First-principles data

diamond cubic Si (Fd-3m), Ga on Si's site next to interstitial Co, charge 0, spin 1, about C3v symmetry, nucleus: Co with 1 Ga at 2.43 Å and 9 Si at 2.45 to 2.76 Å, part of the defect and with the most spin by r2SCAN on HSE06 geometries (remark: transition-metal guests' couplings missed their lab check; the orbital term is left out, and may be large; in a test radical the isotropic part was over 25% off the all-electron value) -> isotropic HFC a_iso for cobalt-59 -97.9 MHz, ⁵⁹Co anisotropic HFCC T (A_∥ = a_iso + 2T) 8.10 MHz
reaction ScCp2Cl(g) + 5/2 SiH2Cl2(g) → ScSi(s) + 3/2 SiCl4(g) + 2 CpH(g) + 3/2 H2(g) by optB88-vdW//rev-vdW-DF2 (remark: this method missed its lab check, putting depositions too far uphill) -> electronic contribution to the reaction energy 1.87 eV, reaction Gibbs energy at 200 °C with all gaseous species at partial pressures of 1 bar 1.20 eV, reaction Gibbs energy at 300 °C with all gaseous species at partial pressures of 1 bar 1.06 eV, reaction Gibbs energy at 400 °C with all gaseous species at partial pressures of 1 bar 0.92 eV
the reaction TiI4* → TiI3* + I* on Al-terminated γ-TiAl(110) precovered with 8.8 CH3 per nm², 1.37 nm² cell by harmonic transition-state theory on r2SCAN+rVV10//rev-vdW-DF2 (remark: the same calculation in rev-vdW-DF2 missed its lab check on clean surfaces' barriers; the layer has a lower arrangement that the search missed; the surface itself rearranges; the energy of spin polarization is rev-vdW-DF2's; counts from the reactant's rearranged layer; the search may have missed a lower arrangement of the layer; may include a further rebuilding of the surface; the layer is metastable; any barrier to entering the layer is left out; the slab's lower magnetic state isn't used; may be too fast, as any rise to the separated fragments isn't counted; DFT didn't follow the whole path) -> log10 of the reactive sticking coefficient at 300 °C, neglecting site blocking by the layer -2.9
the reaction TaI5* → TaI4* + I* on Si-terminated TaSi2(10-12) precovered with 11.8 Si per nm², 1.53 nm² cell by RPBE//rev-vdW-DF2 (remark: the saddle has no imaginary mode on a rigid slab; the top lies below the separated reactants or products) -> energy of the activated complex relative to the reactant in the gas phase -0.05 eV
elemental ruthenium (P63/mmc, no. 194), free-standing 0.68 nm thick (11-20) film, 5 atomic planes, ordered array of 5 O adatoms per nm² on the upper surface, at 300 K, current flow in the [0001] direction by r2SCAN meta-GGA (remark: not checked against measurements; magnetic here, unlike the bulk, perhaps spuriously; functionals differ widely on its moments) -> Sharvin conductance per unit width with E_F shifted by -0.2 eV 7.52 G₀/nm, Sharvin conductance per unit width with E_F shifted by -0.1 eV 7.22 G₀/nm, Sharvin conductance per unit width with E_F shifted by +0.1 eV 7.21 G₀/nm, Sharvin conductance per unit width with E_F shifted by +0.2 eV 6.46 G₀/nm
bare (010) β-Ga2O3, surface O atom (bonded to Ga, and to Si of the adsorbate; 0.3 Å above the adsorbate-free surface's top heavy atom) beside reacted SiHCl3 (split into Cl2HSi (on Ga and O) and Cl (on Ga)), areal coverage of 0.73 per square nanometer by PBEsol ΔSCF on r2SCAN+rVV10 geometries (remark: its lab check passed, but had no case like this; the surface is metastable, as it has a lower form; other products may be lower) -> O 1s core ionization energy (relative to the vacuum level of the surface with no adsorbate, calibrated using one experimental peak) 537.97 eV, O 1s core-level shift with respect to the substrate line 1.55 eV
ZrO2(001) (monoclinic, clean surface), Cl atom (in ClMoO2; bonded to Mo) of reacted MoO2Cl2 (split into ClMoO2 (on O and Zr) and Cl (on Zr)), areal coverage of 0.93 per square nanometer by r2SCAN ΔSCF on r2SCAN+rVV10 geometries (remark: not checked against measurements; the surface is metastable, as it has a lower form; other products may be lower) -> Cl 2p3/2 core-electron binding energy shift (ΔCEBE) relative to Cl bound to Mo in an isolated MoO2Cl2 molecule -1.74 eV, Cl 2p3/2 BE shift, initial-state part (reference: Cl bonded to Mo in gas-phase MoO2Cl2) -0.27 eV, final-state contribution to the Cl 2p3/2 core-level shift relative to Cl bonded to Mo in gas-phase MoO2Cl2 -1.47 eV
tetragonal strontium titanium trioxide (I4/mcm, no. 140), complex of a fluorine-on-oxygen substitution and a magnesium-on-titanium substitution, charge 0, spin 1/2, on the O site with 4 Sr and 2 Ti at a mean 2.49 Å, about C1 symmetry, nucleus: O with 2 Ti at 1.93 to 2.00 Å and 2 Sr at 2.65 to 2.74 Å, 2.68 Å from the atom with the most spin by HSE06 hybrid DFT (remark: this charge is never the stable one; some of the distortion may be the host's own) -> isotropic hyperfine parameter a for ¹⁷O -9.11 MHz, ¹⁷O dipolar hyperfine coupling T (A∥ = a_iso + 2T) -10.2 MHz, ¹⁷O nuclear quadrupole coupling e²Qq/h -1.62 MHz, EFG asymmetry (V_xx − V_yy)/V_zz 0.65, net unpaired spin inside the atomic Voronoi polyhedron 0.058 electrons, integrated s spin density inside the atomic PAW sphere 0.002 electrons
an O vacancy near the interface of HfO2 on Ge(001), 0.4 Å into the amorphous HfO2 from interface 1, the upper (001) face of Ge against HfO2 by r2SCAN meta-GGA (remark: one site in one model; one charge is only metastable; a nearby site is lower; a lower state of another sort isn't counted; includes a wider rearrangement of the stack; a lower structure may be missing; a broken-symmetry spin state; the same calculation in HSE06 missed its lab check) -> ε(+2/0) − E_VBM, Ge -0.29 eV
gas-phase dissociative electron attachment e⁻ + Y(iPr)Cl2 → Y(iPr)Cl⁻ (rearranged) + Cl by ωB97M-V//ωB97X-D3(BJ) (remark: not checked against measurements) -> thermodynamic threshold (T = 0 K) 4.44 eV
cobalt monosilicide (P213, no. 198), free-standing 1.86 nm thick (110) film, 36 atomic layers thick, Si termination on both surfaces, each cut 0.58 Å above the underlying Co/Si plane, T = 300 K, I ∥ [1-10] by RPBE on rescaled r2SCAN geometries (remark: not checked against measurements; functionals differ widely on its moments) -> ballistic conductance per unit width 4.63 G₀/nm, ballistic conductance per unit cross-sectional area 0.190 ×10¹⁵ S/m², Sharvin conductance per unit area relative to the bulk value 2.52, conductivity normalised by its bulk value at the same constant τ 1.93, relative contribution of the majority spin channel to the total ballistic conductance 63 %
Rh(100) with adsorbed RhCl(CO) by RPBE//rev-vdW-DF2 (remark: the same calculation in rev-vdW-DF2 missed its lab check) -> ΔE_f (vs. Rh(s), CH4(g), H2O(g), HCl(g), H2(g)) 0.74 eV
C diffusion along the coincidence interface of Cu(111) with C-terminated 3C-SiC(-1-1-1), matched at 13:9 surface cells, rotated by 13.9°, SiC strained by -1.4% and -1.4% by r2SCAN meta-GGA (remark: this method missed its lab check; an idealized interface) -> [-101] diffusion activation energy, migration plus any defect formation 1.19 eV, [1-21] diffusion activation energy, migration plus any defect formation 1.19 eV, activation energy in the easiest direction minus the bulk value 0.03 eV, activation energy of the triple product sδD_gb minus that of bulk diffusion (easiest direction) -0.28 eV
bixbyite In2O3 (Ia-3), N on O's site next to W on In's site, charge +2, C1 symmetry, local vibrational mode: the 3rd highest of 6, mostly of atoms other than the defect's N by HSE06 at r2SCAN's lattice (remark: its lab check passed, but had no case like this; may lie within the host's longitudinal optical band) -> harmonic vibrational frequency 653 cm⁻¹
amorphous gallium zinc oxide with an atomic Ga:Zn ratio of 1:2, O atom (bonded to 1 Ga and 2 Zn; 2.85 Å from the defect) at an O vacancy holding one H (charge +1; as H on metal; the missing O was bonded to 1 Ga and 3 Zn; nearest metals Ga at 1.8 Å, Zn at 2.3 Å, Zn at 2.4 Å, Zn at 2.5 Å and Zn at 3.6 Å) by r2SCAN meta-GGA (remark: not checked against measurements; a learned potential made the glass; without the cell's charged background, about 0.2 eV higher per unit of positive charge; with the core hole its sign may differ) -> initial-state chemical shift of the O 1s binding energy from its mean in the defect-free film -0.17 eV, initial-state oxygen 1s core-electron binding energy minus that of the same atom without the defect -0.27 eV
gaseous AlMe(OH), name: hydroxo(methyl)aluminium by binary-encounter-Bethe (BEB) theory on G0W0 levels//ωB97X-D3(BJ) (remark: not checked against measurements) -> electron energy at which the ionization cross section peaks 68 eV